Calculated properties

Task: estimate the ωB97X-D3(BJ) result for gaseous MoCl5(py) (name: pentachloro(pyridine)molybdenum).
Answer: shortest distance from the central molybdenum atom to a ligand chlorine atom 2.236 angstrom, longest Mo–Cl distance from the central atom to a ligand 2.309 angstrom, distance between Mo and N 2.289 angstrom, narrowest Cl–Mo–Cl angle 90 deg, widest angle at molybdenum between two Mo–Cl bonds 179 deg and smallest chlorine–molybdenum–nitrogen angle 80 deg